r2SCAN predicts that an In atom (with a share of the trapped electrons; neighbours O at 2.27, 2.27, 2.29 and 2.40 Å; nearest metal Zn at 2.68 Å; 1.6 Å from the defect) at an O vacancy (charge 0; the missing O was bonded to 1 In and 3 Zn; nearest metals Zn at 1.6 Å, In at 1.6 Å, Zn at 2.3 Å, Zn at 3.0 Å and Zn at 3.1 Å) in amorphous InGaZnO4 of low density (4.75 g/cm³) (remark: such values missed their lab check, which had only other elements; a learned potential made the glass; includes a lasting rearrangement of the glass) has a C_Q (e²qQ/h) of ¹¹⁵In of -196 MHz and a η (EFG) of 0.27.